First-principles data

compound	space group	system	theory	remark	result
AuAsO3	C2/m, No. 12	neutral F interstitial, 30-atom simulation cell, with respect to the elemental phases	HSE06 hybrid DFT	doubtful: it includes the strain energy of another functional's geometry	defect formation energy 0.2 eV
Co2CuPtNi3	P-1, No. 2	-	r2SCAN meta-GGA	-	density of states within about 0.4 eV of the Fermi energy 0.889 states/eV per atom; spin polarisation near the Fermi level -67.95 %; maximum atom-resolved spin moment 2.062 μ_B; enthalpy of mixing ΔH_mix from the C2/m end members Co2Pt2Ni3 and Co2Cu2Ni3 -1.427 meV per atom
ordered SnS1.5Te0.5	-	Nb incorporated on the Sn sublattice (next to 4 S and 2 Te) in a sheet, 1/12 substitution	MACE-MPA-0 (machine-learned potential)	-	energy of substitution -1.4 eV
Ge2BiInTe5	P3m1	neutral Te vacancy (site 4 of 5), 36-atom cell, from the pure elements	rVV10	-	defect formation energy 1.3 eV
V2FeNi3Zn6	I4mm, No. 107	-	r2SCAN meta-GGA	doubtful	net magnetization 0.2 μB per atom
Y4As3Te	P63/mmc, No. 194	-	r2SCAN meta-GGA	-	density of states within about 0.4 eV of the Fermi energy 0.248 states/eV per atom
PdAgZn2	Fm-3m	-	HSE06 hybrid DFT	-	calculated energy gap 0.0 eV
In5AlN5As	P1	neutral In vacancy (site 1 of 5), 24-atom cell, from the pure elements	DFT-LDA	doubtful: it includes the strain energy of another functional's geometry	defect formation energy 1.9 eV
ScHfRhZn (110)	P4mm, No. 99	9.1 Å thick	r²SCAN+SOC	-	surface energy γ 1.6 J/m²
TiPdIn (10-10)	P-62m, No. 189	4.4 Å thick	HSE06 hybrid DFT	-	net magnetization 0.3 μB per atom
ordered Mg0.5Zn0.5SiP2	I-4, No. 82	As incorporated on the P sublattice, 1/16 substitution	HSE06 hybrid DFT	-	calculated maximum bandgap in the neighbourhood of the Fermi energy 1.993 eV; calculated gap between the highest occupied and lowest unoccupied levels 1.993 eV
Zr6AuAg	I4/mmm	(100) surface, 9.0 Å film	r2SCAN meta-GGA	-	calculated energy gap 0.0 eV
CaMg2Cu2	I4/mmm, No. 139	-	r2SCAN meta-GGA	-	a-axis lattice constant 4.193 angstrom; lattice constant c 11.62 angstrom; calculated density 3.506 g cm⁻³; average nearest-neighbour interatomic distance 2.671 angstrom; minimum atomic pair distance r_min 2.368 angstrom
Ba2PtCu	R3m, No. 160	-	DFT (PBEsol)	-	bulk modulus 20 GPa
PbSn2S2Se	Cmc21, No. 36	-	PET-MAD-S 1.6 (machine-learned potential)	-	volume 29 Å³/atom
Pt2In3	P-3m1	Y substituting for In (11-fold site), 1 in 18	rMS-RPBEl	-	density of states within about 0.4 eV of the Fermi energy 0.252 states/eV per atom
YMnSiN	-	thin (100)-oriented layer, approximately 7 Å thick, indexed in the unit cell of the ordered structure	DFT (PBEsol)	-	work function Φ 3.6 eV
CeIrAlH2	P63/mmc, No. 194	F incorporated on the H sublattice, 1/12 substitution	r2SCAN meta-GGA	doubtful	total magnetic moment per cell 7.376 μ_B
CoFePd3Ni3	P4mm, No. 99	-	DFT-LDA	-	density of states within about 0.4 eV of the Fermi energy 1.274 states/eV per atom; spin polarisation near the Fermi level -67.32 %; maximum atom-resolved spin moment 3.121 μ_B
Ga2GeTe	I-42d, No. 122	-	DFT (PBEsol)	without LO-TO splitting	highest-frequency Γ mode without LO–TO splitting 287 cm-1
Co3Pt5	P4/mmm	(110) surface, 5.7 Å film	HSE06 hybrid DFT	-	calculated energy gap 0.0 eV
Ti2Ge	I4/mmm, No. 139	-	r2SCAN meta-GGA	-	calculated energy gap 0.0 eV
HfSn2S6	-	nanosheet	TM	-	electron affinity 5.7 eV
NiAl8	I4/mmm	Sn substituting for Al (next to 11 Al and 1 Ni), 1 in 24	r2SCAN meta-GGA	-	density of states within about 0.4 eV of the Fermi energy 0.379 states/eV per atom
CdZn2S2Se	Cm, No. 8	-	mBEEF	-	calculated maximum bandgap in the neighbourhood of the Fermi energy 2.019 eV; calculated gap between the highest occupied and lowest unoccupied levels 2.019 eV
Hf5Ru4In	P4/mmm, No. 123	-	r2SCAN meta-GGA	-	density of states within about 0.2 eV of the Fermi energy 0.389 states/eV per atom
LaPdGa2Al4	P4/mmm, No. 123	Au incorporated on the Pd sublattice, 1/4 substitution	DFT-LDA	-	density of states within about 0.4 eV of the Fermi energy 0.238 states/eV per atom
MoOCl3 (molybdenum trichloride oxide)	C2, No. 5	-	HSE06 hybrid DFT	doubtful	calculated maximum bandgap in the neighbourhood of the Fermi energy 1.793 eV
SrNiTeO6 (11-20)	P312, No. 149	7.5 Å thick	HISS	doubtful: the cells may be in different spin or electronic states, so their differences needn't come from the stated change	electron affinity 5.4 eV
HfSnSSe3	Pm	-	r²SCAN+D3(BJ)	-	density of states within about 0.2 eV of the Fermi energy 0.136 states/eV per atom
Ti4MnRh3	P4/mmm, No. 123	-	PET-OMat-S (machine-learned potential)	-	bulk modulus 183 GPa
Mn2B (dimanganese boride)	I4/mcm, No. 140	-	PBEsol+DMFT	-	highest long-lived on-site d-electron moment in the paramagnetic (PM) phase 0.350 μ_B; instantaneous d-shell moment (maximum over sites) 1.972 μ_B